Zr2Nb2VN5 in #156; HISS; DOS within ~0.2 eV of EF: 0.286 states/eV per atom
ScRu2RhB2 in #65; DFT-r2SCAN; DOS within ~0.2 eV of EF: 0.536 states/eV per atom; ħω_p (directional average): 4.341 eV; mean ρ0 × λ over crystal directions: 11.98 10⁻¹⁶ Ω m²
Pt2Si in I4/mmm, -1.2% biaxial strain in the (100) plane; MS1; DOS within ~0.2 eV of EF: 0.259 states/eV per atom; mean Fermi speed: 9.719 10⁵ m/s; strain energy: 3.653 meV atom⁻¹; half-trace of the in-plane stress tensor (compression negative): -3.037 GPa
Zr4Cr in #166; DFT (LDA); DOS within ~0.2 eV of EF: 1.073 states/eV per atom
HfPtZn in #63; DFT-PBEsol; DOS within ~0.2 eV of EF: 0.429 states/eV per atom; VRH shear modulus G: 58.13 GPa; polycrystalline Young's modulus (Hill): 156.9 GPa; ħω_p (directional average): 4.233 eV; mean ρ0 × λ over crystal directions: 15.04 10⁻¹⁶ Ω m²; ν_VRH: 0.350
ordered Ca2Sb0.5As0.5 in #123; DFT-HSE06; DOS within ~0.2 eV of EF: 0.363 states/eV per atom; VRH shear modulus G: 23.63 GPa; polycrystalline Young's modulus (Hill): 59.06 GPa; elastic constant C11: 69.16 GPa; elastic constant C12: 34.62 GPa; elastic constant C13: 14.27 GPa
W2Cr3Fe in #38; PBEsol+SOC; DOS within ~0.2 eV of EF: 0.995 states/eV per atom; highest spin magnetic moment among all atomic sites: 1.758 Bohr magnetons; maximum magnitude of the site-projected orbital moment: 0.082 Bohr magnetons
TaNi5 in Cmmm, -2.25% biaxial strain in the (001) plane; DFT-HSE06; DOS within ~0.2 eV of EF: 0.452 states/eV per atom; strain energy: 12.05 meV atom⁻¹; half-trace of the in-plane stress tensor (compression negative): -7.740 GPa
ZrRuC in #189; WC; DOS within ~0.2 eV of EF: 0.532 states/eV per atom
Ag2ZnSn in I-4m2; DFT-r2SCAN; DOS within ~0.2 eV of EF: 0.326 states/eV per atom; mean Fermi speed: 10.85 10⁵ m/s; ħω_p (directional average): 7.955 eV; basal-plane Drude plasma energy ħω_p: 7.992 eV; intraband plasma frequency ωp (E ∥ c): 7.880 eV; mean ρ0 × λ over crystal directions: 9.457 10⁻¹⁶ Ω m²
CaAl2GaSi in I4mm, on the lattice of BaAl2GaSi; LDA+U; DOS within ~0.2 eV of EF: 0.400 states/eV per atom
Ir2PtCuAl2 in #5; DFT-r2SCAN; DOS within ~0.2 eV of EF: 0.451 states/eV per atom; ħω_p (directional average): 5.711 eV; mean ρ0 × λ over crystal directions: 9.992 10⁻¹⁶ Ω m²
InSb in #129; LDA (VWN); DOS within ~0.2 eV of EF: 0.293 states/eV per atom
VPt2Al in #225; DFT-r2SCAN; DOS within ~0.2 eV of EF: 0.654 states/eV per atom; mean Fermi speed: 4.564 10⁵ m/s; degree of spin polarisation around EF: 30.04 %; highest spin magnetic moment among all atomic sites: 1.954 Bohr magnetons
Cu3Ni in #194; DFT-r2SCAN; DOS within ~0.2 eV of EF: 0.456 states/eV per atom
Hf2RuPd in Fm-3m; vdW-DF; DOS within ~0.2 eV of EF: 0.740 states/eV per atom; mean Fermi speed: 4.668 10⁵ m/s
La2ZrScGe2 in #71; DFT-PBEsol; DOS within ~0.2 eV of EF: 1.361 states/eV per atom; VRH shear modulus G: 20.06 GPa; polycrystalline Young's modulus (Hill): 54.68 GPa; ν_VRH: 0.363; polycrystalline longitudinal elastic wave velocity vl: 3.849 km s⁻¹; vt (polycrystal): 1.785 km s⁻¹
WHfNbO6 in #149, on the lattice of WHfTiO6; rMS-RPBEl; DOS within ~0.2 eV of EF: 0.788 states/eV per atom
TaW3 in Cmcm; BEEF-vdW; DOS within ~0.2 eV of EF: 0.369 states/eV per atom
SrCu2SiAs in #107; HSE12s; DOS within ~0.2 eV of EF: 0.188 states/eV per atom
hexagonal TaSi2; DFT-r2SCAN; DOS within ~0.2 eV of EF: 0.330 states/eV per atom
Ga2AsBi in #160; DFT-PBEsol; DOS within ~0.2 eV of EF: 0.119 states/eV per atom
HfTa2TiN2 in Pm; DFT-HSE06; DOS within ~0.2 eV of EF: 0.207 states/eV per atom
dhcp Cu; DFT (LDA); DOS within ~0.2 eV of EF: 0.303 states/eV per atom; ΔE vs. FCC: 2.68 meV atom⁻¹